Ni₁₇O₄(AsO₆)₂(AsO₄)₄ in P2/m, no. 10 by harmonic phonons (r²SCAN+U, with PBEsol+U's Born charges) -> single-axis r.m.s. atomic displacement √⟨u²⟩ of O at T = 298 K (r2SCAN with Hubbard U) 0.072 Å, oxygen phonon band centre calculated with r2SCAN+U 475 cm^-1